* amorphous Si₃N₄ with surface densities of 4.3 NH₂ and 4.3 NH per nm², bis(ethylbenzene)molybdenum adsorbed on a full inhibitor layer of acetic acid (bound by AcOH + NH2* → C2H3O2* + NH3; 4.3 per nm²), less one molecule per cell,, 1.16 nm² slab cell, gas phase at 10 Pa: transition-state theory on rev-vdW-DF2//r²SCAN+rVV10 (remark: not checked against measurements; one patch of a glass that a learned potential made; the slab has a lower form; with estimated vibrations) log₁₀ of the equilibrium fractional surface coverage of the undissociated molecule at 250 °C, reactions excluded -6.8
* amorphous In-Ga-Zn oxide (In:Ga:Zn = 4:2:3), O atom (bonded to 2 In, 1 Ga and 1 Zn; 3.09 Å from the defect) at an O vacancy (charge 0; the missing O was bonded to 1 In and 2 Ga; nearest metals Ga at 1.5 Å, In at 1.7 Å, Ga at 2.9 Å, In at 3.0 Å and Zn at 3.2 Å): r2SCAN (remark: such values missed their lab check; a learned potential made the glass; the sign means little, as η is near 1) C_Q(¹⁷O) 3.04 MHz, asymmetry ηQ of the quadrupole coupling tensor 0.96
* Mg/Zr co-substituted wurtzite GaN with cation-site fractions of 8.33% Mg and 8.33% Zr, fully relaxed, single Ga₄₀Mg₄Zr₄N₄₈ SQS, single domain: PBEsol (remark: not checked against measurements) piezoelectric coefficient e33 1.24 C m⁻², piezoelectric coefficient e31 -0.49 C m⁻², piezoelectric coefficient e15 -0.30 C m⁻², e31,f -0.91 C m⁻²
* gaseous FeH(CO)⁺, quintet, cation of: carbonylhydridoiron: ωB97X-D3(BJ) harmonic normal-mode frequency no. 1 of 6 counted from the lowest 182 cm-1, harmonic normal-mode frequency no. 2 of 6 counted from the lowest 250 cm-1, harmonic normal-mode frequency no. 3 of 6 counted from the lowest 256 cm-1, harmonic normal-mode frequency no. 4 of 6 counted from the lowest 326 cm-1, harmonic normal-mode frequency no. 5 of 6 counted from the lowest 1937 cm-1, harmonic normal-mode frequency no. 6 of 6 counted from the lowest 2356 cm-1
* Li + Ru system (two neutral atoms in free space), most stable electronic state found, E = 0 for the dissociated atoms: scalar-relativistic LDA (remark: not checked against measurements) interaction energy at a separation of 0.8 Å 58.76 eV, interaction energy at a separation of 0.9 Å 35.02 eV, interaction energy at a separation of 1 Å 20.50 eV, interaction energy at a separation of 1.1 Å 11.75 eV, interaction energy at a separation of 1.2 Å 6.573 eV, interaction energy at a separation of 1.3 Å 3.566 eV
* gas-phase reaction Si(nPr)(OMe)3 + NH3 → Si(nPr)(NH2)(OMe)2 + MeOH: transition-state theory on ωB97M-V//PBE0-D3(BJ) (remark: not checked against measurements; the barrier from the reactants' complex may be much higher) log10 k_eff (s⁻¹) per molecule at 100 Pa co-reactant pressure and 200 °C -12.2, log10 k_eff (s⁻¹) per molecule at 100 Pa co-reactant pressure and 300 °C -9.7, log10 k_eff (s⁻¹) per molecule at 100 Pa co-reactant pressure and 400 °C -8.0
* bare Mo(110), C atom (bonded to 3 H and C; one of 3 alike) of intact adsorbed tBuCOOH, coverage 0.89 per nm²: r²SCAN ΔSCF on r²SCAN+rVV10 geometries (remark: its lab check passed, but had no case like this) C 1s core-level binding energy (CLBE, Fermi-level reference, aligned to one measured peak) 284.53 eV
* the reaction SiH2Cl* → SiHCl* + H* on Ni/Si-terminated NiSi(111): r²SCAN+rVV10//rev-vdW-DF2 (remark: not checked against measurements) ΔE of reaction with adsorbates at infinite separation -0.61 eV